Calculated properties

## atom of chlorine bound to the silicon-terminated (111) face of NiSi2 already covered with 5.2 CH2CHCH2 units per square nanometer, slab area 1.15 × 10⁻¹⁴ cm² per cell
rev-vdW-DF2 results
remark: this method missed its lab check on clean surfaces; the surface itself rearranges; the layer has a lower arrangement that the search missed; the search may have missed a lower arrangement of the layer
adsorption energy (negative if bound): -3.57 eV
change in adsorption energy from the clean surface (positive if weaker): 0.00 eV

## Al(EtCp)I2 adsorbed on Al-terminated Ni2Al3(10-11)
RPBE//rev-vdW-DF2 results
remark: the same calculation in rev-vdW-DF2 missed its lab check; an adsorbate's ring lies on the surface, and has nearly left its metal; some starts fell apart, so it may be short-lived
adsorption energy (negative if bound): -1.22 eV
formation energy (against Al(s), CH4(g), HI(g) and H2(g)): 4.87 eV

## SiH2I2 adsorbed on Si-terminated CoSi2(111) precovered with 2.7 Me-amd per nm², 1.49 nm² cell, Me-amd: N,N'-dimethylacetamidinate
r2SCAN+rVV10//rev-vdW-DF2 results
remark: the same calculation in rev-vdW-DF2 missed its lab check on clean surfaces; the layer has a lower arrangement that the search missed
adsorption energy (negative if bound): -0.71 eV

## adsorbed CH3CH2I on chd-precovered (1.9 nm⁻²) Ru(0001), 1.59 nm² cell, chd: 1,3-cyclohexadiene
RPBE//rev-vdW-DF2 results
remark: the same calculation in rev-vdW-DF2 missed its lab check on clean surfaces
adsorption energy (negative if bound): -0.02 eV

## RhCl(CO)2 adsorbed on Rh(211) precovered with 7.5 O per nm², 1.07 nm² cell
r2SCAN+rVV10//rev-vdW-DF2 results
remark: the same calculation in rev-vdW-DF2 missed its lab check on clean surfaces; the layer rearranges into a higher form than its reference, and a lower one may exist; the slab's lower magnetic state isn't used
adsorption energy (negative if bound): -3.30 eV

## cyclo-C(CH3)CH2CH2CH2CH adsorption structure on Ir(100)
r2SCAN+rVV10//rev-vdW-DF2 results
remark: the same calculation in rev-vdW-DF2 missed its lab check
adsorption energy (negative if bound): -2.13 eV
formation energy (against CH4(g) and H2(g)): 3.82 eV

## AlCl3 adsorbed on Al-terminated RuAl(100) precovered with 1.9 dmbd per nm², 1.61 nm² cell, dmbd: 2,3-dimethylbutadiene
RPBE//rev-vdW-DF2 results
remark: the same calculation in rev-vdW-DF2 missed its lab check on clean surfaces
adsorption energy (negative if bound): -1.14 eV

## SiH3N(CH3)2 adsorbed on Si-terminated PtSi(011) (axes b < a < c) carrying 6.3 preadsorbed Cl per nm², slab area 1.58 × 10⁻¹⁴ cm² per cell
optB88-vdW//rev-vdW-DF2 results
remark: the same calculation in rev-vdW-DF2 missed its lab check on clean surfaces
adsorption energy (negative if bound): -0.49 eV

## O2 adsorbed on bare monoclinic WO3(001), coverage 0.92 per nm², intact
ωB97M-V//r2SCAN+rVV10 results
remark: not checked against measurements
adsorption energy (negative if bound): -0.25 eV

## Al(EtCp)(CH3)2 adsorbed on Al-terminated NiAl(100)
RPBE//rev-vdW-DF2 results
remark: the same calculation in rev-vdW-DF2 missed its lab check; an adsorbate's ring lies on the surface, and has nearly left its metal
adsorption energy (negative if bound): -1.01 eV
formation energy (against Al(s), CH4(g) and H2(g)): 8.33 eV

## SiH2Cl2 on (111)-oriented diamond with a single hydrogen atom bonded to every surface carbon, intact molecule, surface coverage 1.14 nm^-2
ωB97M-V//r2SCAN+rVV10 results
remark: not checked against measurements
adsorption energy (negative if bound): -0.36 eV

## AlH3(N(CH3)3) on Al/Rh-terminated RhAl(110) with 3.0 PF3 nm⁻² preadsorbed, slab area 1.01 × 10⁻¹⁴ cm² per cell
r2SCAN+rVV10//rev-vdW-DF2 results
remark: the same calculation in rev-vdW-DF2 missed its lab check on clean surfaces
adsorption energy (negative if bound): -3.48 eV

## AlI3* on Al/Co-terminated CoAl(110) with Co* preadsorbed at 17.6 nm⁻², slab area 0.91 × 10⁻¹⁴ cm² per cell
rev-vdW-DF2 results
remark: this method missed its lab check on clean surfaces; a pose with a barely broken bond is lower; close to its periodic image, so may depend on the cell's size; an adsorbate has partly split; an adsorbed state may be short-lived; it may split as it lands; a ligand has nearly left the adsorbed molecule
adsorption energy (negative if bound): -4.08 eV

## Ta(NMe2)5 adsorbed on a free monolayer of WS2, intact molecule, surface coverage 0.72 nm^-2
RPBE-D3//r2SCAN+rVV10 results
remark: not checked against measurements
adsorption energy (negative if bound): -0.92 eV

## aniline adsorbed on β-Si3N4(0001) with 6.0 Cl and 6.0 NH per nm², coverage 0.67 per nm², intact
RPBE-D3//r2SCAN+rVV10 results
remark: not checked against measurements
adsorption energy (negative if bound): -0.41 eV

## GaMe3 adsorbed on Ge(110), with one H on each top Ge atom, coverage 0.74 per nm², intact
rev-vdW-DF2//r2SCAN+rVV10 results
remark: not checked against measurements
adsorption energy (negative if bound): -0.40 eV

## AlH2(N(CH3)2) adsorbed on Al-terminated D023-ZrAl3(110)
rev-vdW-DF2 results
remark: this method missed its lab check
adsorption energy (negative if bound): -2.51 eV
formation energy (against Al(s), CH4(g), NH3(g) and H2(g)): -0.14 eV

## MoCl4 on Mo(321) with 10.8 preadsorbed O atoms per nm², slab area 1.11 × 10⁻¹⁴ cm² per cell
optB88-vdW//rev-vdW-DF2 results
remark: the same calculation in rev-vdW-DF2 missed its lab check on clean surfaces; the layer rearranges into a higher form than its reference, and a lower one may exist; it may split as it lands
adsorption energy (negative if bound): -3.62 eV

## pyridine adsorbed on bare amorphous HfO2, intact molecule, surface coverage 0.84 nm^-2
HSE06-D3//r2SCAN+rVV10 results
remark: not checked against measurements; one small patch, and a learned potential made the glass
adsorption energy (negative if bound): -1.95 eV

## HNMe2 adsorbed on α-cristobalite SiO2(101) with 4.9 OCH3 per nm², intact molecule, surface coverage 0.61 nm^-2
rev-vdW-DF2//r2SCAN+rVV10 results
remark: not checked against measurements; distant slab atoms move, so it may depend on the cell's size
adsorption energy (negative if bound): -0.35 eV

## acetic acid adsorbed on bare zinc-blende ZnS(110), intact molecule, surface coverage 0.82 nm^-2
r2SCAN+rVV10 results
remark: this method missed its lab check
adsorption energy (negative if bound): -1.09 eV

## HfI4 precursor or reactant on an unpassivated monoclinic ZrO2(-111) surface, intact molecule, surface coverage 0.75 nm^-2
r2SCAN+rVV10 results
remark: not checked against measurements
adsorption energy (negative if bound): -3.83 eV

## MoO2Cl2 on an amorphous Ta2O5 film surface with [OH] = 4.7 nm⁻², intact molecule, surface coverage 0.79 nm^-2
ωB97M-V//r2SCAN+rVV10 results
remark: not checked against measurements; distant slab atoms move, so it may depend on the cell's size; one small patch, and a learned potential made the glass; the surface is metastable, as it has a lower form
adsorption energy (negative if bound): -1.57 eV

## H2O adsorbed on η2-CuAl(001) terminated by Al and Cu (axes b < c < a)
rev-vdW-DF2 results
remark: this method missed its lab check
adsorption energy (negative if bound): -0.76 eV

## SiH3N(CH3)2 adsorbed on Ru/Si-terminated CsCl-type RuSi(110) precovered with 2.1 tmm per nm², 0.97 nm² cell, tmm: trimethylenemethane
optB88-vdW//rev-vdW-DF2 results
remark: the same calculation in rev-vdW-DF2 missed its lab check on clean surfaces; an adsorbed state may be short-lived; it may split as it lands
adsorption energy (negative if bound): -1.74 eV
change in adsorption energy from the clean surface (positive if weaker): 0.20 eV

## acetic acid adsorbed on GaAs(100)-(2×2), ending in As dimers with one H each, coverage 0.78 per nm², intact
ωB97M-V//r2SCAN+rVV10 results
remark: not checked against measurements
adsorption energy (negative if bound): -0.61 eV

## NbCl5 adsorbate on the Si termination of NbSi2(10-12) with an existing CH3 adlayer (6.5 CH3 nm⁻²), slab area 1.53 × 10⁻¹⁴ cm² per cell
r2SCAN+rVV10//rev-vdW-DF2 results
remark: the same calculation in rev-vdW-DF2 missed its lab check on clean surfaces; the surface itself rearranges; includes a transfer of charge that depends on the cell, and is probably overstated; may include a further rebuilding of the surface
adsorption energy (negative if bound): -1.10 eV

## C2H4 adsorbed at the bare TiN(111) surface terminated by Ti atoms, intact molecule, surface coverage 1.08 nm^-2
r2SCAN+rVV10 results
remark: this method missed its lab check; the slab's magnetism is unchecked; the slab's magnetism is probably much exaggerated; at best metastable, as a reacted form is lower in r2SCAN+rVV10
adsorption energy (negative if bound): -2.70 eV

## SiH2I2 on Si-terminated C54 TiSi2(111) with preadsorbed N(CH3)2 (3.7 nm⁻²), slab area 1.36 × 10⁻¹⁴ cm² per cell
RPBE//rev-vdW-DF2 results
remark: the same calculation in rev-vdW-DF2 missed its lab check on clean surfaces; it may split as it lands
adsorption energy (negative if bound): 0.25 eV

## Ta(NtBu)(NEt2)3 adsorbed on Si(110), with one H on each top Si atom, intact molecule, surface coverage 0.60 nm^-2
r2SCAN+rVV10 results
remark: not checked against measurements
adsorption energy (negative if bound): -0.80 eV

## SiMe2(NMe2)2 adsorbed on fluorinated bixbyite In2O3(111), with 3.4 bridging F per nm², intact molecule, surface coverage 0.56 nm^-2
r2SCAN+rVV10 results
remark: not checked against measurements; a bond of the surface opens
adsorption energy (negative if bound): -1.53 eV

## Hf(OtBu)4 adsorbed on Si0.5Ge0.5(100)-(2×1), with one H on each dimer atom, intact molecule, surface coverage 0.41 nm^-2
ωB97M-V//r2SCAN+rVV10 results
remark: not checked against measurements; one random arrangement of the alloy
adsorption energy (negative if bound): -0.91 eV